At the r²SCAN+SOC level, Sb on the Sn site (SbSn) in rhombohedral SnGe₁₁ [R3] (substituted fraction x = 1/4) (remark: doubtful: it includes the strain energy of another functional's geometry) shows an energy of substitution of 0.61 eV.

At the r²SCAN level, Pt substituting for Ag (site 4 of 4) in Ag4HgGe2S7 [Cc] (1 in 8) shows an energy of substitution of 1.41 eV.

At the BEEF-vdW level, Al on the Fe site (AlFe) in hexagonal MnFe [P-6m2] (substituted fraction x = 1/18) shows an energy of substitution of -0.31 eV.

According to optB88-vdW, Se on the As site (SeAs) in orthorhombic RbNaPtAs₂ [Cmcm] (substituted fraction x = 1/16) (remark: doubtful: it includes the strain energy of another functional's geometry) has an energy of substitution of -0.43 eV.

According to r²SCAN+SOC, Bi on the Ge site (BiGe) in trigonal La₃GeS₂ [P-3m1] (substituted fraction x = 1/4) has an energy of substitution of -0.22 eV.

At the r²SCAN+D3(BJ)-ATM level, Sn on the Si site (SnSi) in trigonal AlSiCN [P3m1] (substituted fraction x = 1/18) (remark: doubtful: it includes the strain energy of another functional's geometry) shows an energy of substitution of 3.33 eV.

At the HSE06 level, Pt on the Pd site (PtPd) in orthorhombic TiPdSi [Pnma] (substituted fraction x = 1/8) shows an energy of substitution of -0.58 eV.

At the LDA level, Ir on the Zn site (IrZn) in stannite Cu₂ZnGeTe₄ (substituted fraction x = 1/5) (remark: doubtful: it includes the strain energy of another functional's geometry) shows an energy of substitution of 2.20 eV.

According to WC, Pt on the Au site (PtAu) (site 3 of 3) in orthorhombic Ba₂AgAu₄Sb₃ [C222] (substituted fraction x = 1/12) (remark: doubtful: it includes the strain energy of another functional's geometry) has an energy of substitution of -0.52 eV.

At the GGA-PBEsol level, Pd on the Cu site (PdCu) (site 3 of 3) in orthorhombic Y₄CoCu₃ [Pmm2] (substituted fraction x = 1/12) shows an energy of substitution of -1.32 eV.

According to GGA-PBEsol, Ge on the Ga site (GeGa) in tetragonal RuIr₆Ga [P4/mmm] (substituted fraction x = 1/4) has an energy of substitution of 0.59 eV.

At the SevenNet-l3i5 (machine-learned potential) level, N substituting for O (site 2 of 3) in EuAl3B4O12 [R32] (1 in 24) shows an energy of substitution of 5.24 eV.

According to r²SCAN+SOC, Ga on the B site (GaB) in CrB-type NbB (substituted fraction x = 1/14) (remark: doubtful: it includes the strain energy of another functional's geometry) has an energy of substitution of 2.38 eV.

At the r²SCAN level, Pt on the Ir site (PtIr) in tetragonal Ta₂NbIr [P4₂/mmc] (substituted fraction x = 1/8) shows an energy of substitution of 0.17 eV.

According to MACE-MPA-0 (machine-learned potential), Hf on the Ti site (HfTi) in orthorhombic Ti₂MoGe₆ [C222] (substituted fraction x = 1/8) has an energy of substitution of 0.21 eV.

At the GGA-PBEsol level, I on the Te site (ITe) in tetragonal ScPd₅Te [P4/mmm] (substituted fraction x = 1/4) shows an energy of substitution of 1.14 eV.